{"compound": "VHfGe", "space_group": "I4/mmm", "method": "r2SCAN meta-GGA", "rms thermal displacement of Hf atoms parallel to c at 298 K [Å]": 0.060, "u_rms,⊥c(Hf, 298 K) [Å]": 0.061, "rms thermal displacement of V atoms parallel to c at 298 K [Å]": 0.056, "u_rms,⊥c(V, 298 K) [Å]": 0.074, "rms thermal displacement of Ge atoms parallel to c at 298 K [Å]": 0.062, "u_rms,⊥c(Ge, 298 K) [Å]": 0.062}
{"compound": "LiSr3RuO6", "space_group": "R-3c", "method": "r2SCAN meta-GGA", "rms thermal displacement of O atoms parallel to c at 298 K [Å]": 0.089, "u_rms,⊥c(O, 298 K) [Å]": 0.088}
{"compound": "calcium hydroxide-II", "method": "r2SCAN meta-GGA", "Ca a-axis RMS displacement at 298 K [Å]": 0.091, "root-mean-square displacement of calcium atoms along b at 298 K [Å]": 0.086, "rms thermal displacement of Ca atoms parallel to c at 298 K [Å]": 0.087, "O a-axis RMS displacement at 298 K [Å]": 0.102, "root-mean-square displacement of oxygen atoms along b at 298 K [Å]": 0.104, "rms thermal displacement of O atoms parallel to c at 298 K [Å]": 0.106}
{"compound": "Cu2Ge(PO4)2(OH)2·4H2O", "space_group": "P21/c", "method": "r2SCAN meta-GGA", "O a-axis RMS displacement at 298 K [Å]": 0.106, "root-mean-square displacement of oxygen atoms along b at 298 K [Å]": 0.124, "rms thermal displacement of O atoms parallel to c at 298 K [Å]": 0.112}
{"compound": "VYSe4", "space_group": "P-1", "method": "r2SCAN+rVV10", "Y a-axis RMS displacement at 298 K [Å]": 0.107, "root-mean-square displacement of yttrium atoms along b at 298 K [Å]": 0.126, "rms thermal displacement of Y atoms parallel to c at 298 K [Å]": 0.144, "V a-axis RMS displacement at 298 K [Å]": 0.107, "root-mean-square displacement of vanadium atoms along b at 298 K [Å]": 0.118, "rms thermal displacement of V atoms parallel to c at 298 K [Å]": 0.129}
{"compound": "beta-Bi2Pd", "method": "r2SCAN+rVV10", "rms thermal displacement of Pd atoms parallel to c at 298 K [Å]": 0.119, "u_rms,⊥c(Pd, 298 K) [Å]": 0.161, "rms thermal displacement of Bi atoms parallel to c at 298 K [Å]": 0.126, "u_rms,⊥c(Bi, 298 K) [Å]": 0.124}
{"compound": "MoCa2N3", "space_group": "P-1", "method": "r2SCAN meta-GGA", "Ca a-axis RMS displacement at 298 K [Å]": 0.099, "root-mean-square displacement of calcium atoms along b at 298 K [Å]": 0.084, "rms thermal displacement of Ca atoms parallel to c at 298 K [Å]": 0.089, "Mo a-axis RMS displacement at 298 K [Å]": 0.072, "root-mean-square displacement of molybdenum atoms along b at 298 K [Å]": 0.064, "rms thermal displacement of Mo atoms parallel to c at 298 K [Å]": 0.068}
{"compound": "MnKCs2F6", "space_group": "I4/mmm", "method": "r2SCAN+U", "rms thermal displacement of F atoms parallel to c at 298 K [Å]": 0.146, "u_rms,⊥c(F, 298 K) [Å]": 0.153}
{"compound": "CaSr3S4", "space_group": "Cmmm", "method": "r2SCAN+rVV10", "S a-axis RMS displacement at 298 K [Å]": 0.090, "root-mean-square displacement of sulfur atoms along b at 298 K [Å]": 0.091, "rms thermal displacement of S atoms parallel to c at 298 K [Å]": 0.090}
{"compound": "PdCu2O4", "space_group": "P-1", "method": "r2SCAN meta-GGA", "Cu a-axis RMS displacement at 298 K [Å]": 0.076, "root-mean-square displacement of copper atoms along b at 298 K [Å]": 0.069, "rms thermal displacement of Cu atoms parallel to c at 298 K [Å]": 0.073, "Pd a-axis RMS displacement at 298 K [Å]": 0.057, "root-mean-square displacement of palladium atoms along b at 298 K [Å]": 0.059, "rms thermal displacement of Pd atoms parallel to c at 298 K [Å]": 0.056}
{"compound": "Ca3Cu2O4Br2", "space_group": "I4/mmm", "method": "r2SCAN+rVV10", "rms thermal displacement of Ca atoms parallel to c at 298 K [Å]": 0.099, "u_rms,⊥c(Ca, 298 K) [Å]": 0.084, "rms thermal displacement of Cu atoms parallel to c at 298 K [Å]": 0.101, "u_rms,⊥c(Cu, 298 K) [Å]": 0.060, "rms thermal displacement of O atoms parallel to c at 298 K [Å]": 0.115, "u_rms,⊥c(O, 298 K) [Å]": 0.078}
{"compound": "BeAg2SiTe4", "space_group": "I-4", "method": "r2SCAN+rVV10", "rms thermal displacement of Te atoms parallel to c at 298 K [Å]": 0.124, "u_rms,⊥c(Te, 298 K) [Å]": 0.113}
{"compound": "Be2TeSe", "space_group": "P-4m2", "method": "r2SCAN meta-GGA", "rms thermal displacement of Be atoms parallel to c at 298 K [Å]": 0.095, "u_rms,⊥c(Be, 298 K) [Å]": 0.096, "rms thermal displacement of Te atoms parallel to c at 298 K [Å]": 0.079, "u_rms,⊥c(Te, 298 K) [Å]": 0.078, "rms thermal displacement of Se atoms parallel to c at 298 K [Å]": 0.078, "u_rms,⊥c(Se, 298 K) [Å]": 0.080}
{"compound": "Rh5Sr2B4", "space_group": "Fmmm", "method": "r2SCAN meta-GGA", "B a-axis RMS displacement at 298 K [Å]": 0.076, "root-mean-square displacement of boron atoms along b at 298 K [Å]": 0.087, "rms thermal displacement of B atoms parallel to c at 298 K [Å]": 0.071}
{"compound": "Ca5P8", "space_group": "C2/m", "method": "r2SCAN meta-GGA", "Ca a-axis RMS displacement at 298 K [Å]": 0.101, "root-mean-square displacement of calcium atoms along b at 298 K [Å]": 0.094, "rms thermal displacement of Ca atoms parallel to c at 298 K [Å]": 0.104, "P a-axis RMS displacement at 298 K [Å]": 0.083, "root-mean-square displacement of phosphorus atoms along b at 298 K [Å]": 0.084, "rms thermal displacement of P atoms parallel to c at 298 K [Å]": 0.086}
{"compound": "KGaSe2O6", "space_group": "Pnma", "method": "r2SCAN meta-GGA", "Se a-axis RMS displacement at 298 K [Å]": 0.081, "root-mean-square displacement of selenium atoms along b at 298 K [Å]": 0.079, "rms thermal displacement of Se atoms parallel to c at 298 K [Å]": 0.088, "O a-axis RMS displacement at 298 K [Å]": 0.103, "root-mean-square displacement of oxygen atoms along b at 298 K [Å]": 0.106, "rms thermal displacement of O atoms parallel to c at 298 K [Å]": 0.114}
{"compound": "SnCrF4", "space_group": "C2/c", "method": "r2SCAN+U", "F a-axis RMS displacement at 298 K [Å]": 0.144, "root-mean-square displacement of fluorine atoms along b at 298 K [Å]": 0.135, "rms thermal displacement of F atoms parallel to c at 298 K [Å]": 0.131}
{"compound": "HfS2 (hafnium disulfide)", "space_group": "R-3m", "method": "r2SCAN+rVV10", "rms thermal displacement of Hf atoms parallel to c at 298 K [Å]": 0.134, "u_rms,⊥c(Hf, 298 K) [Å]": 0.078, "rms thermal displacement of S atoms parallel to c at 298 K [Å]": 0.109, "u_rms,⊥c(S, 298 K) [Å]": 0.090}
{"compound": "V3B4", "space_group": "Immm", "method": "r2SCAN meta-GGA", "V a-axis RMS displacement at 298 K [Å]": 0.046, "root-mean-square displacement of vanadium atoms along b at 298 K [Å]": 0.046, "rms thermal displacement of V atoms parallel to c at 298 K [Å]": 0.045, "B a-axis RMS displacement at 298 K [Å]": 0.054, "root-mean-square displacement of boron atoms along b at 298 K [Å]": 0.060, "rms thermal displacement of B atoms parallel to c at 298 K [Å]": 0.056}
{"compound": "AuCN (gold(I) cyanide)", "space_group": "P6mm", "method": "r2SCAN+rVV10", "rms thermal displacement of Au atoms parallel to c at 298 K [Å]": 0.092, "u_rms,⊥c(Au, 298 K) [Å]": 0.156, "rms thermal displacement of C atoms parallel to c at 298 K [Å]": 0.095, "u_rms,⊥c(C, 298 K) [Å]": 0.153, "rms thermal displacement of N atoms parallel to c at 298 K [Å]": 0.094, "u_rms,⊥c(N, 298 K) [Å]": 0.166}
{"compound": "Al8Fe4Ca", "space_group": "I4/mmm", "method": "r2SCAN meta-GGA", "rms thermal displacement of Ca atoms parallel to c at 298 K [Å]": 0.080, "u_rms,⊥c(Ca, 298 K) [Å]": 0.075, "rms thermal displacement of Fe atoms parallel to c at 298 K [Å]": 0.063, "u_rms,⊥c(Fe, 298 K) [Å]": 0.066, "rms thermal displacement of Al atoms parallel to c at 298 K [Å]": 0.079, "u_rms,⊥c(Al, 298 K) [Å]": 0.076}
{"compound": "BiCa2Na3O6", "space_group": "Fddd", "method": "r2SCAN meta-GGA", "Bi a-axis RMS displacement at 298 K [Å]": 0.063, "root-mean-square displacement of bismuth atoms along b at 298 K [Å]": 0.062, "rms thermal displacement of Bi atoms parallel to c at 298 K [Å]": 0.059, "O a-axis RMS displacement at 298 K [Å]": 0.082, "root-mean-square displacement of oxygen atoms along b at 298 K [Å]": 0.083, "rms thermal displacement of O atoms parallel to c at 298 K [Å]": 0.081}
{"compound": "PdSeO3 (palladium selenite)", "space_group": "Pnma", "method": "r2SCAN meta-GGA", "O a-axis RMS displacement at 298 K [Å]": 0.099, "root-mean-square displacement of oxygen atoms along b at 298 K [Å]": 0.095, "rms thermal displacement of O atoms parallel to c at 298 K [Å]": 0.128}
{"compound": "NiLa4LiO8", "space_group": "Cmmm", "method": "r2SCAN+U", "Li a-axis RMS displacement at 298 K [Å]": 0.083, "root-mean-square displacement of lithium atoms along b at 298 K [Å]": 0.214, "rms thermal displacement of Li atoms parallel to c at 298 K [Å]": 0.083, "La a-axis RMS displacement at 298 K [Å]": 0.075, "root-mean-square displacement of lanthanum atoms along b at 298 K [Å]": 0.060, "rms thermal displacement of La atoms parallel to c at 298 K [Å]": 0.077}